methylated amorphous SiO2 (a model of SiOCH), with 2.8 Si-CH3 and 1.4 OH per nm², dimethylamine adsorbed on a full inhibitor layer of (dimethylamino)trimethylsilane (bound by SiMe3(NMe2) + H* → SiC3H9* + C2H7N; 0.7 per nm²), 1.45 nm² cell, gas at 10 Pa / transition-state theory on ωB97M-V//r2SCAN+rVV10 (remark: r2SCAN+rVV10 missed its lab check on layers' densities and losses; one patch of a glass that a learned potential made; the slab may have a lower form) / lg θ_eq for molecular adsorption at 250 °C, with no reactions considered: -8.4
amorphous HfO2 with 6.7 OH per nm², H2O adsorbed on a full inhibitor layer of iodoethane (bound by EtI → C2H5* + I*; 1.7 per nm²), 1.19 nm² cell, gas at 10 Pa / transition-state theory on rev-vdW-DF2//r2SCAN+rVV10 (remark: r2SCAN+rVV10 missed its lab check on layers' densities and losses; one patch of a glass that a learned potential made) / lg θ_eq for molecular adsorption at 250 °C, with no reactions considered: -5.9
clean TiN(100) surface, W(CO)6 adsorbed on a full inhibitor layer of aniline (bound by aniline → C6H6N* + ½ H2; 4.5 per nm²), 1.78 nm² surface unit cell, gas-phase pressure of 10 Pa / transition-state theory on optB88-vdW//r2SCAN+rVV10 (remark: not checked against measurements; its electronic state is in doubt; with estimated vibrations) / lg θ_eq for molecular adsorption at 250 °C, with no reactions considered: -9.5
bare C54-TiSi2(001), MoO2Cl2 adsorbed on a full inhibitor layer of bis(dimethylamino)dimethylsilane (bound by SiMe2(NMe2)2 → SiC4H12N* + C2H6N*; 1.3 per nm²), less one molecule per cell,, 1.57 nm² cell, gas at 10 Pa / transition-state theory on optB88-vdW//r2SCAN+rVV10 (remark: not checked against measurements; its electronic state is in doubt; the slab has a lower form; with estimated vibrations) / lg θ_eq for molecular adsorption at 400 °C, with no reactions considered: 0.0
(2×1)-O/W(110) with 1/2 ML of O at 3-fold sites, bis(ethylcyclopentadienyl)ruthenium adsorbed on a full inhibitor layer of aniline (bound by aniline → C6H6N* + ½ H2; 3.5 per nm²), less one molecule per cell,, 1.70 nm² surface unit cell, gas-phase pressure of 10 Pa / transition-state theory on optB88-vdW//r2SCAN+rVV10 (remark: not checked against measurements; with estimated vibrations) / lg θ_eq for molecular adsorption at 250 °C, with no reactions considered: -1.9
clean ruthenium (0001) surface, H2O adsorbed on a full inhibitor layer of methanethiol (bound by MeSH → CH3S* + ½ H2; 6.3 per nm²), 1.57 nm² surface unit cell, gas-phase pressure of 10 Pa / transition-state theory on rev-vdW-DF2//r2SCAN+rVV10 (remark: r2SCAN+rVV10 missed its lab check on layers' densities and losses) / lg θ_eq for molecular adsorption at 250 °C, with no reactions considered: -7.0
amorphous MoO3 with 4.1 OH per nm² (a model of molybdenum's native oxide), bis(ethylcyclopentadienyl)ruthenium adsorbed on a full inhibitor layer of aniline (bound by aniline + OH* → C6H6N* + H2O; 2.7 per nm²), 1.46 nm² cell, gas at 10 Pa / transition-state theory on HSE06-D3(BJ)//r2SCAN+rVV10 (remark: not checked against measurements; one patch of a glass that a learned potential made; with estimated vibrations) / lg θ_eq for molecular adsorption at 250 °C, with no reactions considered: -5.2
hexagonal-phase La2O3(0001) hydroxylated to 10.0 OH groups/nm², HfCl4 adsorbed on a full inhibitor layer of butanethiol (bound by BuSH + OH* → C4H9S* + H2O; 5.8 per nm²), less one molecule per cell,, 1.20 nm² surface unit cell, gas-phase pressure of 10 Pa / transition-state theory on optB88-vdW//r2SCAN+rVV10 (remark: not checked against measurements; the slab has a lower form; the surface has many forms, and lower ones may exist; with estimated vibrations) / lg θ_eq for molecular adsorption at 250 °C, with no reactions considered: -6.2
H-terminated Ge(100)-(2×1), one H per surface dimer atom, B2H6 adsorbed, 1.28 nm² surface unit cell, gas-phase pressure of 10 Pa / transition-state theory on rev-vdW-DF2//r2SCAN+rVV10 (remark: not checked against measurements) / lg θ_eq for molecular adsorption at 250 °C, with no reactions considered: -8.9
amorphous Si3N4 with 4.3 NH2 and 4.3 NH per nm², carrying the product of N-H* + MoCp2H2 → N-MoH2(C5H5)* + CpH, H2 adsorbed, 1.16 nm² cell, gas at 10 Pa / transition-state theory on HSE06-D3(BJ)//r2SCAN+rVV10 (remark: not checked against measurements; includes a rearrangement of the surface; one patch of a glass that a learned potential made; the slab has a lower form) / lg θ_eq for molecular adsorption at 250 °C, with no reactions considered: -9.6
bare Cu(111), bis(ethylcyclopentadienyl)ruthenium adsorbed on a full inhibitor layer of butylsilane (bound by SiH3(nBu) → SiC4H11* + ½ H2; 6.1 per nm²), 1.48 nm² cell, gas at 10 Pa / transition-state theory on rev-vdW-DF2//r2SCAN+rVV10 (remark: not checked against measurements; with estimated vibrations) / lg θ_eq for molecular adsorption at 250 °C, with no reactions considered: -10.9
disordered RuO2 layer on Ru(0001), with 3.8 OH per nm² (a model of ruthenium's native oxide), tetrakis(dimethylamido)hafnium adsorbed on a full inhibitor layer of bis(dimethylamino)dimethylsilane (bound by SiMe2(NMe2)2 + H* → SiC4H12N* + C2H7N; 1.9 per nm²), 1.57 nm² surface unit cell, gas-phase pressure of 10 Pa / transition-state theory on rev-vdW-DF2//r2SCAN+rVV10 (remark: not checked against measurements; a surface atom is drawn up, over an unknown barrier; its electronic state is in doubt; one patch of a glass that a learned potential made; with estimated vibrations) / lg θ_eq for molecular adsorption at 250 °C, with no reactions considered: -12.5